Computed values

Q: What does LAK on r2SCAN geometries give for a Ga atom (bonded to 4 O; 3.41 Å from the defect) at an O vacancy holding one H (charge -1; as H on metal; the missing O was bonded to 1 In, 1 Ga and 1 Zn; nearest metals Zn at 2.2 Å, Ga at 2.2 Å, In at 2.5 Å, Ga at 2.8 Å and Zn at 3.1 Å) in amorphous In-Ga-Zn oxide (In:Ga:Zn = 1:4:1) (remark: such values missed their lab check; a learned potential made the glass; it may ionize in a larger cell; metals trap two of the electrons, and in HSE06 such forms are almost never as stable as charge +1)?
A: The gallium-71 quadrupolar coupling C_Q is -16.5 MHz.

Task: estimate the DD-r2SCAN result for a substitutional Cu impurity at the Ge site in argutite (GeO2) (total magnetic moment 4 μB for q = +1 and 3 μB for q = 0) (remark: from an extrapolated curve; such barriers missed their lab check, and real ones can be far lower).
Answer: Marcus electron-capture barrier, q = +1 1.90 eV, hole capture barrier E_b (classical, CCD, initial charge state q = 0) 0.05 eV and Marcus hole-capture barrier, q = 0 0.05 eV